Computed values

| compound | symmetry | system | method | energy of formation [eV per atom] |
|---|---|---|---|---|
| titanium(IV) sulfite | Pa-3 | treated as non-magnetic | hybrid DFT (HSE06) | -1.8 |
| RhCr7Sr16Sb8O48 | I4/m | - | r2SCAN+U | -2.6 |
| AgBaLi3 | P21/m | - | r2SCAN+rVV10 | 0.0 |
| Ir4CrV3 | P4/mmm | - | DFT (r2SCAN) | -0.5 |
| Bi3Al5O12 | Ia-3d | - | DFT (r2SCAN) | -2.5 |
| monoclinic germanium arsenide | C2/m | - | r2SCAN+D4 | -0.1 |
| BaSb3 | C2/m | - | r2SCAN+rVV10 | -0.7 |
| (NH4)2TiCl6 | Fm-3m | - | r2SCAN+rVV10 | -1.1 |